According to r2SCAN+U shifted to the HSE06 gap, Fe7O12Si2 [C2/c] has a computed absorption edge offset above Eg of 0.08 eV, a photon energy at which the direct absorption coefficient reaches 10 μm⁻¹ of 1.42 eV, an α_dir(589 nm) of 11 per μm and an ideal solar cell efficiency η (thickness L = 0.5 μm, direct absorption) of 24.9 %. According to r2SCAN+rVV10, CaNa2SnTe4 [P2/m] has a minimum tin–tellurium bond distance d_min of 2.96 angstrom, a minimum calcium–tellurium bond distance d_min of 3.13 angstrom and a minimum sodium–tellurium bond distance d_min of 3.15 angstrom. At the r2SCAN meta-GGA level, H4HfLu [P4/mmm] shows a ħω_p of 3.92 eV, a root-mean-square Fermi velocity of 6.78 ×10⁵ m/s, a bulk resistivity × electron mean free path of 22.4 ×10⁻¹⁶ Ω m², a smallest principal plasma frequency of 2.33 eV, a largest principal value of ωp of 4.51 eV and a ρ0λ along the best axis of 17.5 ×10⁻¹⁶ Ω m². According to r2SCAN shifted to the HSE06 gap, GaMnS4Sc [Pnma] has a refractive index in the long-wavelength limit of 2.49, an ε∞ of 6.22, a 589 nm refractive index of 2.69, a birefringence in the long-wavelength limit of 0.083, a refractive-index anisotropy at 589 nm of 0.124 and a photon energy at which the direct absorption coefficient reaches 1 μm⁻¹ of 2.56 eV. According to r2SCAN+rVV10, C14Cl10 [P-1] has an average volume of carbon atoms by Bader partitioning of 9.1 Å^3 and an average volume of chlorine atoms by Bader partitioning of 27.0 Å^3. According to r2SCAN meta-GGA, Pt5Cu4Al [P4/mmm] has an ε″ (interband, 0.5 eV) of 81, an ε″ (interband, 0.75 eV) of 46, an ε″ (interband, 1 eV) of 37, an ε″ (interband, 1.25 eV) of 35, an ε″ (interband, 1.5 eV) of 30 and an ε″ (interband, 2 eV) of 21. At the HSE06 hybrid DFT level, NiPt2Te4 [C2/m] shows a computed band-gap energy of 0.00 eV. According to r2SCAN meta-GGA, CuMgGeO4 [Imma] has an elastic stiffness C44 of 95.3 GPa, an elastic stiffness C55 of 88.7 GPa and an elastic stiffness C66 of 27.7 GPa.